Computed values

compound, symmetry, case, method, remark, formation energy [eV]
orthorhombic TaW5Mo2, Pbam, "neutral W vacancy (V_W) (site 3 of 3), 32-atom host supercell, chemical potentials taken from the elemental phases", WC, doubtful: it includes the strain energy of another functional's geometry, 3.89
Ti6Rh7Al16, Fm-3m, "neutral Al vacancy (9-fold site), 29-atom cell, from the pure elements", HSE06, doubtful: it includes the strain energy of another functional's geometry, 2.98
orthorhombic Ga7P3As4, Imm2, "neutral As vacancy (V_As) (site 4 of 4), 28-atom host supercell, chemical potentials taken from the elemental phases", r²SCAN, -, 3.45
Ag2AlTe3, Cc, "neutral Te vacancy (site 3 of 3), 36-atom cell, from the pure elements", PBEsol, -, 1.43
monoclinic Cd4ZnSeTe4, Cm, "neutral Te vacancy (V_Te) (site 4 of 4), 30-atom host supercell, chemical potentials taken from the elemental phases", r²SCAN, doubtful: it includes the strain energy of another functional's geometry, 2.53
tetragonal Cs2MnF2Cl4, I4/mmm, "neutral Mn vacancy (V_Mn), 36-atom host supercell, chemical potentials taken from the elemental phases", HSE06, doubtful: it includes the strain energy of another functional's geometry, 12.17
monoclinic HfZrNb2S8, C2/m, "neutral S vacancy (V_S) (site 4 of 4), 24-atom host supercell, chemical potentials taken from the elemental phases", vdW-DF, doubtful: it includes the strain energy of another functional's geometry, 3.59
Ta2Nb5, I4/mmm, "neutral Nb vacancy (site 1 of 3), 35-atom cell, Nb-rich", HSE06, doubtful: it includes the strain energy of another functional's geometry, 3.12
tetragonal Rh3Zn, I4/mmm, "neutral Zn vacancy (V_Zn), Zn-rich limit, 32-atom supercell", PBEsol, -, 2.65
hexagonal Hf5AgSn3, P6_3/mcm, "neutral Hf antisite on the Ag site (Hf_Ag), 36-atom host supercell, chemical potentials taken from the elemental phases", SevenNet-l3i5 (machine-learned potential), -, 0.45
tetragonal ScRhCu2, P4/mmm, "neutral Rh vacancy (V_Rh), 32-atom host supercell, chemical potentials taken from the elemental phases", HSE06, doubtful: it includes the strain energy of another functional's geometry, 2.74
rhombohedral Ca3Pd2, R-3, "neutral Pd antisite on the Ca site (Pd_Ca) (14-fold site), Ca-rich limit, 30-atom supercell", PET-OMat-S (machine-learned potential), -, 1.89
trigonal Sr6IrPt, P-31c, "neutral Sr antisite on the Pt site (Sr_Pt), 32-atom host supercell, chemical potentials taken from the elemental phases", PBEsol, -, 2.76
orthorhombic Sc5AlN6, Cmmm, "neutral Sc vacancy (V_Sc) (site 2 of 3), 24-atom host supercell, chemical potentials taken from the elemental phases", MS1, doubtful: it includes the strain energy of another functional's geometry, 9.36
tetragonal La2ZrRh4Sb3, P-4m2, "neutral Sb vacancy (V_Sb) (4-fold site), 30-atom host supercell, chemical potentials taken from the elemental phases", LDA, doubtful: it includes the strain energy of another functional's geometry, 4.62
monoclinic Al2Ti2GeO9, C2/m, "neutral O interstitial (O_i), 56-atom host supercell, chemical potentials taken from the elemental phases", r²SCAN, doubtful: the cell isn't fully relaxed, 1.50
orthorhombic Y2Cu3Si, Fmmm, "neutral Si vacancy (V_Si), 36-atom host supercell, chemical potentials taken from the elemental phases", r²SCAN, -, 2.38
hexagonal ZrWMo2S8, P-6m2, "neutral Mo vacancy (V_Mo), 36-atom host supercell, chemical potentials taken from the elemental phases", LDA, doubtful: it includes the strain energy of another functional's geometry, 6.25
Pd3Ag2S, P4132, "neutral Ag-on-Pd antisite, 24-atom cell, from the pure elements", MS-PBEl, doubtful: it includes the strain energy of another functional's geometry, 0.80
monoclinic ZrCo3Si2, C2/m, "neutral Zr antisite on the Co site (Zr_Co) (site 1 of 5), 36-atom host supercell, chemical potentials taken from the elemental phases", PET-OMat-S (machine-learned potential), -, 1.90
hexagonal SrCu3Ge2, P6_3/mmc, "neutral Sr interstitial (Sr_i), 36-atom host supercell, chemical potentials taken from the elemental phases", SevenNet-l3i5 (machine-learned potential), -, 1.75
cubic IrCuAl2, Fm-3m, "neutral Al vacancy (V_Al), 32-atom host supercell, chemical potentials taken from the elemental phases", MS-PBEl, doubtful: it includes the strain energy of another functional's geometry, 2.01
CaAgBi, Cmc21, "neutral Cu interstitial, 24-atom cell, from the pure elements", HSE06, doubtful: it includes the strain energy of another functional's geometry, 1.34
AgInGa2, P4/mmm, "neutral Ag-on-In antisite, 32-atom cell, from the pure elements", r²SCAN, -, 0.12
tetragonal MgPt3, I4/mmm, "neutral Pt antisite on the Mg site (Pt_Mg), Mg-rich limit, 32-atom supercell", SevenNet-0 (machine-learned potential), -, 3.19
Cs2SrCdCl6, Fm-3m, "neutral Cl vacancy, 30-atom cell, from the pure elements", HSE06, doubtful: it includes the strain energy of another functional's geometry, 3.73
tetragonal Hf2ZrPd9, P4/mmm, "neutral Zr antisite on the Pd site (Zr_Pd) (site 3 of 4), 24-atom host supercell, chemical potentials taken from the elemental phases", SOGGA, doubtful: it includes the strain energy of another functional's geometry, 1.85
monoclinic Hf2ZrTaS8, P2/m, "neutral S vacancy (V_S) (site 4 of 4), 24-atom host supercell, chemical potentials taken from the elemental phases", HSE06+D3(BJ), doubtful: it includes the strain energy of another functional's geometry, 3.37
cubic NbIrNi4, F-43m, "neutral Ir antisite on the Nb site (Ir_Nb), 24-atom host supercell, chemical potentials taken from the elemental phases", MACE-MPA-0 (machine-learned potential), -, 2.49
CrAg3S4, I-42m, "neutral S vacancy, 32-atom cell, from the pure elements", HSE06, doubtful: it includes the strain energy of another functional's geometry, 1.79
orthorhombic BeZnTe2, Pmc2_1, "neutral Te vacancy (V_Te) (site 1 of 2), 32-atom host supercell, chemical potentials taken from the elemental phases", SCAN+rVV10, doubtful: it includes the strain energy of another functional's geometry, 3.62
trigonal SrCaZn2Si2, P-3m1, "neutral Zn antisite on the Si site (Zn_Si), 24-atom host supercell, chemical potentials taken from the elemental phases", PBEsol, -, 1.04